First-principles data

Within DFT (r2SCAN), O at an interstitial site of the asymmetric (1 $\bar{5}$ 5)/($\bar{7}$ $\bar{1}$ 1) grain boundary (Σ17, 61.9°) in fluorite CoSi$_2$ (site ranked 11 of 77 from the most stable by a learned potential, 0.99 solute atoms per nm²) (remark: may depend on the cell's size) is found to have a closest O-Si approach of 1.64 Å and a volume of the O solute's Voronoi cell of 12.5 Å3.

interstitial O at the (112)[1-10] symmetric tilt grain boundary in C11b MoSi2 (4.89 solute atoms per nm²) was studied in DFT (r2SCAN), where its closest O-Si approach equals 1.69 Å, its closest O-Mo approach equals 2.11 Å, its QTAIM (Bader) atomic charge of the O solute equals -1.73 e and its dilation normal to the GB plane relative to the clean GB equals 0.35 Å.

An oxygen interstitial defect in orthorhombic Rh1 Si1 (space group Pnma) (most stable site, O next to 3 Si and 1 Rh) was studied in DFT (r2SCAN), where its d$_{min}$(O-Si) equals 1.73 Å, its d$_{min}$(O-Rh) equals 2.04 Å and its separation of the oxygen atom from the closest ideal O-neighboring silicon lattice site equals 1.21 Å.

Within DFT (r2SCAN), interstitial oxygen diffusion in orthorhombic Ni2 Si1 (space group Pnma) (at the highest saddle for diffusion along [010], O next to 1 Si and 2 Ni) is found to have a d$_{min}$(O-Si) of 1.65 Å, a d$_{min}$(O-Ni) of 1.92 Å, a separation of the oxygen atom from the closest ideal O-neighboring silicon lattice site of 1.21 Å and an oxygen hopping distance of 1.85 Å.

Within DFT (r2SCAN), O migration by the interstitial mechanism in CoSi (space group P213) (at the highest saddle for diffusion in three dimensions, O next to 2 Si and 1 Co) is found to have a d$_{min}$(O-Si) of 1.65 Å, a d$_{min}$(O-Co) of 1.82 Å, a separation of the oxygen atom from the closest ideal O-neighboring silicon lattice site of 1.24 Å and an oxygen hopping distance of 1.03 Å.

Within DFT (r2SCAN), the C54 TiSi2(001) / 15.4 O atoms per nm² / bcc Mo(110) junction (listed from the bottom up, matched at 4:11 surface cells, strained by up to 2%, each crystal's close-packed rows turned from the last one's by 13°, with a the shortest axis and c the longest) (remark: an idealized interface; a lower structure may exist) is found to have a closest O-Si approach of 1.60 Å, a closest O-Ti approach of 1.80 Å and a closest O-Mo approach of 2.22 Å.

Within DFT (r2SCAN), the V_Mo–O complex in cubic Mo3 Si1 (space group Pm$\bar{3}$n) (O next to 1 Si and 2 Mo) is found to have a d$_{min}$(O-Si) of 1.73 Å, a d$_{min}$(O-Mo) of 2.15 Å and an off-centre distance of oxygen from the closest ideal molybdenum site (vacated) of 1.34 Å.

Interstitial oxygen diffusion in orthorhombic Ir1 Si1 (space group Pnma) (at the highest saddle for diffusion in three dimensions, O next to 1 Si and 1 Ir, host Si displaced off the lattice sites) was studied in DFT (r2SCAN), where its d$_{min}$(O-Si) equals 1.59 Å, its d$_{min}$(O-Ir) equals 2.01 Å, its off-centre distance of oxygen from the closest ideal silicon site (vacated) equals 0.86 Å and its oxygen hopping distance equals 1.38 Å.

the MnP-type NiSi (2 $\bar{3}$ 5)/($\bar{1}$ 0 $\bar{1}$) asymmetric 104° grain boundary doped with interstitial oxygen (site ranked 3 of 156 from the most stable by a learned potential, 0.79 solute atoms per nm²) was studied in DFT (r2SCAN) (remark: the solute changed the boundary's structure; may depend on the cell's size), where its closest O-Si approach equals 1.70 Å, its QTAIM (Bader) atomic charge of the O solute equals -1.77 e and its volume of the O solute's Voronoi cell equals 12.5 Å3.